DFT results

With r2SCAN+rVV10, we obtain for La/Nb co-substituted Pca2₁ ZrO<sub>2</sub> (La on 6.25% of cation sites, Nb on 6.25% of cation sites) (ε<sub>xx</sub> = ε<sub>yy</sub> = 0% referred to the polar phase's (001) plane, this phase's own lowest-energy orientation, one SQS realization, Zr<sub>28</sub>La<sub>2</sub>Nb<sub>2</sub>O<sub>64</sub>) an effective coordination number of La of 6.9, a mean bond length of La of 2.377 Å, an effective coordination number of Zr of 6.7, a mean bond length of Zr of 2.147 Å, an effective coordination number of Nb of 6.3 and a mean bond length of Nb of 2.039 Å.